DFT results

tetragonal ThNiSi(110) surface [I4_1md], 7.1-Å-thick slab by DFT-LDA (remark: doubtful: it includes the strain energy of another functional's geometry) => surface energy 1.76 J/m²
tetragonal MoRh3Zn2(110) surface [P4/mmm], 4.0-Å-thick slab by r2SCAN+rVV10 => surface energy 2.52 J/m²
tetragonal Ti3VFe4(110) surface [P4/mmm], 6.1-Å-thick slab by MACE-MPA-0 (machine-learned potential) => surface energy 2.39 J/m²
AgCu3 [P4/mmm], (110) surface, 7.6 Å film by GGA-PBEsol => surface energy 1.48 J/m²
hexagonal Ta2N(11-20) surface [P-31m], 7.9-Å-thick slab by N12 (remark: doubtful: it includes the strain energy of another functional's geometry) => surface energy 3.49 J/m²
hexagonal Mg2RuIn(0001) surface [P6_3/mmc], 8.3-Å-thick slab by HSE06 hybrid DFT (remark: doubtful: it includes the strain energy of another functional's geometry) => surface energy 0.97 J/m²
PrAlGe [I41md], (110) surface, 4.4 Å film by GGA-PBEsol => surface energy 1.12 J/m²
monoclinic Ta8Nb3(110) surface [C2/m], 4.4-Å-thick slab by HSE06 hybrid DFT (remark: doubtful: it includes the strain energy of another functional's geometry) => surface energy 2.67 J/m²
orthorhombic NaAlF4(110) surface [Cmcm], 10.6-Å-thick slab by vdW-DF2 (remark: doubtful: it includes the strain energy of another functional's geometry) => surface energy 0.63 J/m²
Pt6Ag5 [C2/m], (100) surface, 22.1 Å film by GGA-PBEsol => surface energy 1.95 J/m²
Pt3Cu4Al [R3m], (11-20) surface, 4.1 Å film by PET-OMAD-S (machine-learned potential) => surface energy 1.89 J/m²
orthorhombic Sr2Zn3O5(010) surface [Immm], 8.4-Å-thick slab by HSE12s (remark: doubtful: it includes the strain energy of another functional's geometry) => surface energy 0.72 J/m²